Calculated properties

| Crystal | Case | Method | Remark | Core-level Ge 3d5/2 binding-energy shift (relative to Ge bonded to 4 H in gaseous GeH4, after adding the adsorbate-free surface's work function) [eV] |
|---|---|---|---|---|
| Co(0001) (clean surface) | Ge atom (in GeH3; bonded to 3 H, and to 3 Co of the surface) of the adsorbed product of the step GeH4 → GeH3* + H*, coverage 1.19 per nm² | RPBE ΔSCF on r2SCAN+rVV10 geometries | not checked against measurements; a 3p hole stands in for the 3d one; the product may have lower forms | -2.80 |